First-principles data

Q: What does PBE+D3(BJ) give for ZrCl3 (space group P63/mcm, #193) (uniaxially strained by +0.75% along [1-100])?
A: The average lateral strain is -0.106 %.

Task: estimate the r2SCAN result for Co3Si (space group P63/mmc) (no spin).
Answer: mean density of states in a window of roughly ±0.2 eV centred on E_F 0.913 states/eV per atom

Task: estimate the MS2 result for ZrMoC2 (space group R-3m, #166) (at 9 GPa).
Answer: mean density of states in a window of roughly ±0.2 eV centred on E_F 0.306 states/eV per atom and average Fermi velocity 5.186 10⁵ m/s

Q: What does r2SCAN give for InGa2N3 (space group P63mc) (+3% uniaxial strain along [11-20])?
A: The volume is 13 Å3/atom.

Task: estimate the vdW-DF-C09 result for SrRuO3 (space group Imma, #74).
Answer: total magnetic moment per atom 0.3 μB/atom
When SrRuO3 (Pnma) is measured, the saturation moment per atom is 0.32 μB.

Q: What does WC give for a 2D sheet of CaSnSe2Te (remark: doubtful)?
A: The work function φ is 5.2 eV.

Q: What does LDA give for W2HfS6 (space group P3m1, #156)?
A: The mean density of states in a window of roughly ±0.2 eV centred on E_F is 0.120 states/eV per atom.

Task: estimate the r2SCAN result for BaSrHf2O6 (space group P4/mmm, #123).
Answer: electron effective mass 0.47 m_e